First-principles data

| Formula | Space group | Method | Density of states within about 0.4 eV of the Fermi level [states/eV per atom] | Spin polarisation near the Fermi level [%] | Largest spin moment on one atom [μB] |
|---|---|---|---|---|---|
| CrRu4NbN6 | P-3m1 | LDA | 0.625 | 21.32 | 1.683 |